Calculated properties

Re impurity at the Sigma 3 (111) symmetric tilt boundary about [1-10] in bcc W, segregation site: most compressed W, boundary area per solute atom = 0.70 nm² by r2SCAN (remark: this method missed its lab check) → solute binding energy relative to a substitutional site in bulk W, negative if bound -0.73 eV